We ran r²SCAN on O_i near the SiO2/4H-SiC interface, polar (0001) and (000-1) faces (3.9 Å into the amorphous SiO2 from interface 2, the C face, (000-1), of 4H-SiC against SiO2, bonded to 2 Si at charge 0, bonded to 2 Si at charge -2) (remark: one site in one model; one charge is only metastable; its rebonding leaves an atom further out short of a bond; the defect moves or rebonds away from this site; the same calculation in HSE06 missed its lab check) and found that its thermodynamic transition level ε(0/-1) relative to the 4H-SiC valence band maximum is -0.03 eV.

We ran TASK on near-interfacial Si-site C in the Al2O3/4H-SiC(0001) system (0.6 Å into the 4H-SiC from interface 2, the C face, (000-1), of 4H-SiC against Al2O3, at a site bonded to 4 C) (remark: one site in one model; includes a wider rearrangement of the stack; the same calculation in HSE06 missed its lab check) and found that its thermodynamic transition level ε(+2/+1) relative to the 4H-SiC valence band maximum is 1.31 eV and its thermodynamic transition level ε(+1/-1) relative to the 4H-SiC valence band maximum is 1.03 eV.